crystal & space group & system & method & remark & result \\
\hline
α-Al2O3 & R-3c & point defect Sn_Al, q = +1 & r2SCAN + T-matrix & not checked against measurements; the defect's scattering is probably a little low; a weak resonance can come from the cell's size & resonance frequency for phonon scattering 4.8 THz \\
Gd/Nb co-doped orthorhombic Pbcn HfO2 with 6.25% Gd and 6.25% Nb on the cation sites & - & fully relaxed, single Hf28Gd2Nb2O64 SQS & r2SCAN+rVV10 & - & mean Bader charge on Gd atoms 2.23 e; mean Bader charge on Hf atoms 2.74 e; mean Bader charge on Nb atoms 2.90 e; mean Bader charge on O atoms -1.36 e \\
the gas-phase reaction SiH3(NSi2H6) + H2O → SiH2(NSi2H6)(OH) + H2 & - & NSi2H6: disilylamido & transition-state theory on ωB97M(2)//PBE0-D3(BJ) & not checked against measurements; the barrier from the reactants' complex may be much higher & log10 of the rate per molecule in s⁻¹ at a co-reactant partial pressure of 100 Pa and 200 °C -12.9; log10 of the rate per molecule in s⁻¹ at a co-reactant partial pressure of 100 Pa and 300 °C -10.3; log10 of the rate per molecule in s⁻¹ at a co-reactant partial pressure of 100 Pa and 400 °C -8.4 \\
interstitially incorporated Ru in amorphous La2Si2O7 & - & charge 0 e, most stable site in each amorphous cell, cell-averaged & HSE06 on r2SCAN geometries & not checked against measurements; a learned potential made the glass & solution energy relative to an isolated Ru atom -2.07 eV \\